Calculated properties

Calculations on (HfO2)0.76(TiO2)0.24 glass with r2SCAN+rVV10 (remark: a learned potential made the glass) yield a minimum thermal conductivity κ_min at 300 K from the Cahill model of 0.96 W/m·K, a high-temperature minimum thermal conductivity (Cahill model) of 1.1 W/m·K, a longitudinal acoustic velocity of 4.93 km/s and a shear wave velocity of 2.58 km/s.